DFT results

We ran r2SCAN on HfNbTi2C4 [Cm] and found that its a is 10.45 Å, its cell length b is 3.149 Å, its c is 5.446 Å, its ρ is 7.814 g/cm3, its ⟨dNN⟩ is 2.186 Å and its interaxial angle β in the conventional cell is 100.0 degrees.

We ran TASK on Na2UI6 [R-3] and found that its largest single-site spin moment (m_max) is 2.275 μB.

When the (010) surface of Cu2InSeS2 [Cc] (5.8 Å film) is calculated with PET-OMAD-S (machine-learned potential), the γ_surf is 0.5 J/m2.

When Zr2Pt3Se10 [P-3m1] is calculated with r²SCAN+D3(BJ), the mean density of states in a window of roughly ±0.4 eV centred on EF is 0.131 states/eV per atom.

We ran r2SCAN on the (100) surface of RbAgO2 [C2/c] (9.8 Å slab) and found that its γ_surf is 0.5 J/m2.

When Se incorporated on the Br sublattice (site 2 of 2) in ScTl2InBr6 [R3] (site fraction 1/18) is calculated with r²SCAN+rVV10, the computed widest band gap in the vicinity of the Fermi level is 1.235 eV and the computed ε(lowest unoccupied) − ε(highest occupied) is 0.529 eV.

When the (100) surface of Sr3AsSb [Pmmn] (9.5 Å slab) is calculated with HSE06, the computed band gap Eg is 0.8 eV.

We ran r2SCAN on CaMg2La [Fm-3m] and found that its a is 7.955 Å.

We ran r2SCAN on the (010) surface of Sr4Ag [Fdd2] (11.3 Å slab) and found that its mean density of states in a window of roughly ±0.2 eV centred on EF is 0.947 states/eV per atom.

When the (11-20) surface of Ru4RhNi [P3m1] (6.7 Å film) is calculated with PBEsol, the work function is 4.6 eV.

We ran vdW-DF3-opt2 on Pt5Au4 [I4/mmm] and found that its mean density of states in a window of roughly ±0.2 eV centred on EF is 0.780 states/eV per atom.

When I incorporated on the Te sublattice (site 3 of 5) in a sheet of In2Ga4Te5Se (site fraction 1/15) is calculated with LDA (remark: doubtful: it includes the strain energy of another functional's geometry), the substitution energy E_sub is 0.2 eV.

We ran HISS+SOC on the (100) surface of HfNbN2 [Pbcm] (12.2 Å slab) and found that its work function is 4.1 eV.

We ran PBEsol on Bi incorporated on the Ge sublattice (site 9 of 13) in ordered Ge0.8125Si0.1875 [R3m] (site fraction 1/39) (remark: doubtful: it relaxed to a cell whose proportions differ from the given one's by over 8%) and found that its substitution energy E_sub is 1.3 eV.

When HfTa3C4 [I4/mmm] is calculated with HSEsol, the mean density of states in a window of roughly ±0.4 eV centred on EF is 0.243 states/eV per atom.

When Ge substituting for Si (6-fold site) in Ni3Si4 [R-3m] (1 in 16) is calculated with LDA, the mean density of states in a window of roughly ±0.4 eV centred on EF is 0.317 states/eV per atom.